Computed values

Ag3AlGa2S6 (P31m) / DFT (r2SCAN) / electron effective mass m*: 0.37 m0
Nb2C (diniobium carbide), (010) film, ≈8-Å-thick layer / N12 / work function φ: 3.07 eV
Ru4Ir4Co (I4/mmm), neutral Ru vacancy, 27-atom cell, from the pure elements / PET-OMat-S (machine-learned potential) / E_form: 2.30 eV
Ag2Al (Cm), (010) surface, 7.3 Å film / HISS (remark: doubtful: it includes the strain energy of another functional's geometry) / surface energy: 1.01 J/m²
NbS (niobium monosulfide) (P3m1, No. 156), Na_{Nb}, 1 out of 18 / DFT (r2SCAN) / lattice parameter a: 3.312 Å / c lattice constant: 3.322 Å / mean distance between the dopant and its 6 nearest neighbours: 2.576 Å / atomic volume change ΔΩ/Ω_0: 0.983 %
CuTaVO6 (P1) / WC (remark: not the ground state) / maximum atom-resolved spin moment: 0.549 μB
Cd4ZnSe2Te3 (R3m, No. 160), (11-20) face, 8.8 Å thick / Stillinger-Weber (force field) / surface energy: 0.65 J/m²
W2S3Te (Cm) / r²SCAN+D3(BJ)-ATM+SOC / direction-averaged hole mass m_h (harmonic mean): 0.814 m0
Hf2Ta4NbC7 (I4mm) / DFT (r2SCAN) / lattice parameter a: 3.191 Å / c lattice constant: 31.55 Å
ZrNb3N4 (P-6m2) / SevenNet-0 (machine-learned potential) / G_VRH: 96.32 GPa / Hill Young's modulus E_H: 261.5 GPa / C11: 388.8 GPa / C12: 248.4 GPa / C13: 250.1 GPa / C33: 490.3 GPa
IrCuZnGa (I-4m2, No. 119) / r²SCAN+SOC / mean density of states in a window of roughly ±0.2 eV centred on E_F: 0.306 states/eV per atom / average v_F: 7.096 10⁵ m/s
Zr4SnC2Se (P-6m2, No. 187), (11-20) face, 5.1 Å thick / HSE03 (remark: doubtful: it includes the strain energy of another functional's geometry) / surface energy: 2.02 J/m²